- W-for-Al substitution at the CSL interface of RuAl(110) and WC-type TaN(0001) (Ta-terminated), areal solute density 1/1.51 nm⁻², commensurate 6:10 surface cells, θ = 24.7°, ε(TaN) = 1.6%, -0.5%: r2SCAN (remark: not checked against measurements; an idealized interface, with no sites tried inside the TaN) segregation energy from a substitutional site in bulk RuAl (negative if bound) (most stable site) 0.14 eV
- one-third dissociated H2S monolayer on zinc-blende ZnS(110) (one molecule per surface Zn, fragments SH and H), band of the bend of SH bonded to Hf and Zn (the 2nd highest in wavenumber of 4 such; one mode per cell) at the reacting site after the step S-H* + HfCl4 → S-HfCl3* + HCl, 1.2 nm² supercell: PBEsol (remark: not checked against measurements; the product may have lower forms) infrared intensity (per cell, field normal to the surface) 1.6 km/mol